Calculated properties

* HfTaNb₂C₄ in Cmmm, #65: GGA-PBEsol density of states within about 0.2 eV of the Fermi level 0.332 states/eV per atom, shear modulus (Hill average) 218.1 GPa, Young's modulus (Hill average) 529.5 GPa, Poisson's ratio (Hill average) 0.214, longitudinal speed of sound in a polycrystal 7.404 km/s, transverse speed of sound in a polycrystal 4.465 km/s
* Ti2Rh in I4/mmm, -3.6% biaxial strain in the (001) plane: GGA-PBEsol (remark: doubtful: the average over energy may be far from the value at the Fermi level itself, and can even change the other way) density of states within about 0.2 eV of the Fermi level 0.440 states/eV per atom